{"compound": "In3Al2P4As", "space_group": "R3m", "method": "DFT (PBEsol)", "elastic stiffness constant C13 [GPa]": 39.83, "elastic stiffness constant C33 [GPa]": 135.9, "elastic stiffness constant C44 [GPa]": 30.99, "Hill-averaged Poisson ratio": 0.286, "empirical Vickers hardness estimate [GPa]": 5.360, "longitudinal sound velocity v_l (polycrystalline) [km/s]": 5.339}
{"compound": "IrNiCu", "space_group": "I4mm", "method": "hybrid DFT (HSE06)", "elastic stiffness constant C13 [GPa]": 176.3, "elastic stiffness constant C33 [GPa]": 234.1, "elastic stiffness constant C44 [GPa]": 117.1, "Hill-averaged Poisson ratio": 0.325, "longitudinal sound velocity v_l (polycrystalline) [km/s]": 4.835, "shear sound speed (polycrystalline) [km/s]": 2.463}
{"compound": "Zr2ZnN", "space_group": "R-3m", "method": "DFT (PBEsol)", "elastic stiffness constant C13 [GPa]": 89.48, "elastic stiffness constant C33 [GPa]": 196.1, "elastic stiffness constant C44 [GPa]": 59.18, "Hill-averaged Poisson ratio": 0.310, "longitudinal sound velocity v_l (polycrystalline) [km/s]": 5.557, "shear sound speed (polycrystalline) [km/s]": 2.918}
{"compound": "BaInPdCd", "space_group": "R3m", "method": "HSEsol", "elastic stiffness constant C13 [GPa]": 23.23, "elastic stiffness constant C33 [GPa]": 50.09, "elastic stiffness constant C44 [GPa]": 17.02, "Hill-averaged Poisson ratio": 0.305, "longitudinal sound velocity v_l (polycrystalline) [km/s]": 3.195, "shear sound speed (polycrystalline) [km/s]": 1.692}
{"compound": "ZrGaZn2", "space_group": "I4/mmm", "method": "hybrid DFT (HSE06)", "elastic stiffness constant C13 [GPa]": 65.02, "elastic stiffness constant C33 [GPa]": 114.5, "elastic stiffness constant C44 [GPa]": 25.12, "Hill-averaged Poisson ratio": 0.316, "longitudinal sound velocity v_l (polycrystalline) [km/s]": 4.556, "shear sound speed (polycrystalline) [km/s]": 2.364}
{"compound": "SrLi2S2", "space_group": "P-3m1", "method": "DFT-LDA", "elastic stiffness constant C13 [GPa]": 31.11, "elastic stiffness constant C33 [GPa]": 102.0, "elastic stiffness constant C44 [GPa]": 39.45, "Hill-averaged Poisson ratio": 0.217, "longitudinal sound velocity v_l (polycrystalline) [km/s]": 5.817, "shear sound speed (polycrystalline) [km/s]": 3.497}
{"compound": "ZrPt2Ag", "space_group": "P4/mmm", "method": "DFT (PBEsol)", "elastic stiffness constant C13 [GPa]": 128.3, "elastic stiffness constant C33 [GPa]": 353.5, "elastic stiffness constant C44 [GPa]": 73.72, "isotropically averaged Drude plasma energy [eV]": 4.710, "basal-plane Drude plasma energy ħω_p [eV]": 5.166, "unscreened plasma frequency along c [eV]": 3.632}
{"compound": "K2GaH5", "space_group": "P4/mmm", "method": "DFT (PBEsol)", "elastic stiffness constant C13 [GPa]": 11.85, "elastic stiffness constant C33 [GPa]": 65.62, "elastic stiffness constant C44 [GPa]": 16.51, "Hill-averaged Poisson ratio": 0.212, "longitudinal sound velocity v_l (polycrystalline) [km/s]": 4.426, "shear sound speed (polycrystalline) [km/s]": 2.677}
{"compound": "BaCuZnAl", "space_group": "R3m", "method": "DFT (PBEsol)", "elastic stiffness constant C13 [GPa]": 17.23, "elastic stiffness constant C33 [GPa]": 79.34, "elastic stiffness constant C44 [GPa]": 9.89, "isotropically averaged Drude plasma energy [eV]": 4.494, "basal-plane Drude plasma energy ħω_p [eV]": 4.997, "unscreened plasma frequency along c [eV]": 3.265}
{"compound": "BaSrZnAl", "space_group": "R3m", "method": "DFT (PBEsol)", "elastic stiffness constant C13 [GPa]": 10.89, "elastic stiffness constant C33 [GPa]": 22.23, "elastic stiffness constant C44 [GPa]": 4.83, "isotropically averaged Drude plasma energy [eV]": 2.671, "basal-plane Drude plasma energy ħω_p [eV]": 2.991, "unscreened plasma frequency along c [eV]": 1.876}
{"compound": "ScSeH", "space_group": "P-6m2", "method": "hybrid DFT (HSE06)", "elastic stiffness constant C13 [GPa]": 41.11, "elastic stiffness constant C33 [GPa]": 219.2, "elastic stiffness constant C44 [GPa]": 78.79, "Hill-averaged Poisson ratio": 0.192, "longitudinal sound velocity v_l (polycrystalline) [km/s]": 6.386, "shear sound speed (polycrystalline) [km/s]": 3.945}
{"compound": "RbIrS2", "space_group": "R-3m", "method": "DFT (PBEsol)", "elastic stiffness constant C13 [GPa]": 44.03, "elastic stiffness constant C33 [GPa]": 91.80, "elastic stiffness constant C44 [GPa]": 38.63, "Hill-averaged Poisson ratio": 0.261, "longitudinal sound velocity v_l (polycrystalline) [km/s]": 4.434, "shear sound speed (polycrystalline) [km/s]": 2.522}
{"compound": "Cd4ZnTe5", "space_group": "I-4m2", "method": "DFT (PBEsol)", "elastic stiffness constant C13 [GPa]": 36.54, "elastic stiffness constant C33 [GPa]": 55.74, "elastic stiffness constant C44 [GPa]": 21.16, "Hill-averaged Poisson ratio": 0.339, "longitudinal sound velocity v_l (polycrystalline) [km/s]": 3.302, "shear sound speed (polycrystalline) [km/s]": 1.631}
{"compound": "AgGa3P2Se2", "space_group": "P-4m2", "method": "DFT (PBEsol)", "elastic stiffness constant C13 [GPa]": 56.37, "elastic stiffness constant C33 [GPa]": 108.0, "elastic stiffness constant C44 [GPa]": 32.91, "Hill-averaged Poisson ratio": 0.314, "longitudinal sound velocity v_l (polycrystalline) [km/s]": 4.709, "shear sound speed (polycrystalline) [km/s]": 2.452}
{"compound": "LaCuGa2", "space_group": "R-3m", "method": "hybrid DFT (HSE06)", "elastic stiffness constant C13 [GPa]": 42.76, "elastic stiffness constant C33 [GPa]": 117.0, "elastic stiffness constant C44 [GPa]": 51.86, "Hill-averaged Poisson ratio": 0.240, "longitudinal sound velocity v_l (polycrystalline) [km/s]": 4.514, "shear sound speed (polycrystalline) [km/s]": 2.639}
{"compound": "FrRbAg2Te2", "space_group": "P-3m1", "method": "DFT (PBEsol)", "elastic stiffness constant C13 [GPa]": 11.13, "elastic stiffness constant C33 [GPa]": 30.17, "elastic stiffness constant C44 [GPa]": 11.77, "Hill-averaged Poisson ratio": 0.264, "longitudinal sound velocity v_l (polycrystalline) [km/s]": 2.772, "shear sound speed (polycrystalline) [km/s]": 1.569}
{"compound": "YPtAuAg", "space_group": "I-4m2", "method": "hybrid DFT (HSE06)", "elastic stiffness constant C13 [GPa]": 108.3, "elastic stiffness constant C33 [GPa]": 193.5, "elastic stiffness constant C44 [GPa]": 60.93, "Hill-averaged Poisson ratio": 0.355, "longitudinal sound velocity v_l (polycrystalline) [km/s]": 3.614, "shear sound speed (polycrystalline) [km/s]": 1.713}
{"compound": "W2SiP", "space_group": "P4mm", "method": "HSEsol", "elastic stiffness constant C13 [GPa]": 148.3, "elastic stiffness constant C33 [GPa]": 529.4, "elastic stiffness constant C44 [GPa]": 203.8, "Hill-averaged Poisson ratio": 0.206, "longitudinal sound velocity v_l (polycrystalline) [km/s]": 6.437, "shear sound speed (polycrystalline) [km/s]": 3.919}
{"compound": "Rb2K2CdP2", "space_group": "R-3m", "method": "DFT (PBEsol)", "elastic stiffness constant C13 [GPa]": 6.81, "elastic stiffness constant C33 [GPa]": 39.66, "elastic stiffness constant C44 [GPa]": 5.55, "Hill-averaged Poisson ratio": 0.291, "longitudinal sound velocity v_l (polycrystalline) [km/s]": 3.143, "shear sound speed (polycrystalline) [km/s]": 1.707}
{"compound": "In2PdNi", "space_group": "P4/mmm", "method": "HISS", "elastic stiffness constant C13 [GPa]": 118.3, "elastic stiffness constant C33 [GPa]": 181.2, "elastic stiffness constant C44 [GPa]": 72.59, "Hill-averaged Poisson ratio": 0.342, "longitudinal sound velocity v_l (polycrystalline) [km/s]": 4.485, "shear sound speed (polycrystalline) [km/s]": 2.195}
{"compound": "Ti4Pt4SnSi3", "space_group": "I-42m", "method": "DFT (PBEsol)", "elastic stiffness constant C13 [GPa]": 137.9, "elastic stiffness constant C33 [GPa]": 239.6, "elastic stiffness constant C44 [GPa]": 88.72, "Hill-averaged Poisson ratio": 0.318, "longitudinal sound velocity v_l (polycrystalline) [km/s]": 5.316, "shear sound speed (polycrystalline) [km/s]": 2.747}
{"compound": "ScRh2Ni", "space_group": "P4/mmm", "method": "DFT (PBEsol)", "elastic stiffness constant C13 [GPa]": 164.5, "elastic stiffness constant C33 [GPa]": 253.6, "elastic stiffness constant C44 [GPa]": 117.0, "isotropically averaged Drude plasma energy [eV]": 5.461, "basal-plane Drude plasma energy ħω_p [eV]": 5.567, "unscreened plasma frequency along c [eV]": 5.243}
{"compound": "PbMg4SeTe4", "space_group": "I4/mmm", "method": "DFT (PBEsol)", "elastic stiffness constant C13 [GPa]": 22.93, "elastic stiffness constant C33 [GPa]": 104.4, "elastic stiffness constant C44 [GPa]": 25.31, "Hill-averaged Poisson ratio": 0.245, "longitudinal sound velocity v_l (polycrystalline) [km/s]": 4.029, "shear sound speed (polycrystalline) [km/s]": 2.340}
{"compound": "MgScS2", "space_group": "R-3m", "method": "DFT (PBEsol)", "elastic stiffness constant C13 [GPa]": 58.85, "elastic stiffness constant C33 [GPa]": 154.3, "elastic stiffness constant C44 [GPa]": 67.60, "isotropically averaged Drude plasma energy [eV]": 4.072, "basal-plane Drude plasma energy ħω_p [eV]": 4.542, "unscreened plasma frequency along c [eV]": 2.911}
{"compound": "SrMg5P4", "space_group": "P-3m1", "method": "optB88-vdW", "elastic stiffness constant C13 [GPa]": 30.71, "elastic stiffness constant C33 [GPa]": 103.6, "elastic stiffness constant C44 [GPa]": 38.18, "Hill-averaged Poisson ratio": 0.258, "longitudinal sound velocity v_l (polycrystalline) [km/s]": 6.478, "shear sound speed (polycrystalline) [km/s]": 3.699}
{"compound": "LiIrSe2", "space_group": "P-3m1", "method": "DFT (PBEsol)", "elastic stiffness constant C13 [GPa]": 36.99, "elastic stiffness constant C33 [GPa]": 67.82, "elastic stiffness constant C44 [GPa]": 33.46, "Hill-averaged Poisson ratio": 0.248, "longitudinal sound velocity v_l (polycrystalline) [km/s]": 3.816, "shear sound speed (polycrystalline) [km/s]": 2.209}
{"compound": "AgAlGeS4", "space_group": "I-4", "method": "DFT (PBEsol)", "elastic stiffness constant C13 [GPa]": 35.91, "elastic stiffness constant C33 [GPa]": 58.56, "elastic stiffness constant C44 [GPa]": 27.77, "Hill-averaged Poisson ratio": 0.291, "longitudinal sound velocity v_l (polycrystalline) [km/s]": 4.194, "shear sound speed (polycrystalline) [km/s]": 2.277}
{"compound": "Cd2Mg2S3Se", "space_group": "R3m", "method": "DFT (PBEsol)", "elastic stiffness constant C13 [GPa]": 39.33, "elastic stiffness constant C33 [GPa]": 90.01, "elastic stiffness constant C44 [GPa]": 14.41, "Hill-averaged Poisson ratio": 0.363, "longitudinal sound velocity v_l (polycrystalline) [km/s]": 4.562, "shear sound speed (polycrystalline) [km/s]": 2.112}
{"compound": "Ti2ZnIn", "space_group": "P4/mmm", "method": "HSEsol", "elastic stiffness constant C13 [GPa]": 99.85, "elastic stiffness constant C33 [GPa]": 165.6, "elastic stiffness constant C44 [GPa]": 107.7, "Hill-averaged Poisson ratio": 0.277, "longitudinal sound velocity v_l (polycrystalline) [km/s]": 5.429, "shear sound speed (polycrystalline) [km/s]": 3.015}
{"compound": "CsInI2", "space_group": "R-3m", "method": "DFT (PBEsol)", "elastic stiffness constant C13 [GPa]": 12.51, "elastic stiffness constant C33 [GPa]": 17.71, "elastic stiffness constant C44 [GPa]": 11.00, "Hill-averaged Poisson ratio": 0.329, "longitudinal sound velocity v_l (polycrystalline) [km/s]": 2.176, "shear sound speed (polycrystalline) [km/s]": 1.098}
{"compound": "SrNiAuAg", "space_group": "R3m", "method": "DFT (PBEsol)", "elastic stiffness constant C13 [GPa]": 25.72, "elastic stiffness constant C33 [GPa]": 80.89, "elastic stiffness constant C44 [GPa]": 12.71, "Hill-averaged Poisson ratio": 0.319, "longitudinal sound velocity v_l (polycrystalline) [km/s]": 3.216, "shear sound speed (polycrystalline) [km/s]": 1.657}
{"compound": "RhCu2Al", "space_group": "I4/mmm", "method": "DFT (PBEsol)", "elastic stiffness constant C13 [GPa]": 151.2, "elastic stiffness constant C33 [GPa]": 224.3, "elastic stiffness constant C44 [GPa]": 72.23, "isotropically averaged Drude plasma energy [eV]": 6.186, "basal-plane Drude plasma energy ħω_p [eV]": 6.077, "unscreened plasma frequency along c [eV]": 6.398}